Si(100)-(2×1) with the dangling bond of every dimer atom saturated by one Cl, I atom (in I3Ti; bonded to Ti; one of 3 alike) of reacted TiI4 (split into ClI3Ti (with Cl from the slab, with no bond to the surface) and I (on Si)), surface coverage 0.85 nm⁻²; r²SCAN ΔSCF on r²SCAN+rVV10 geometries (remark: its lab check passed, but had no case like this; other products may be lower; less sure, as electrons probably drifted into a level that the hole pulls down); core-level I 3d5/2 binding energy (from the vacuum level of the adsorbate-free surface, calibrated to one measured line) 625.42 eV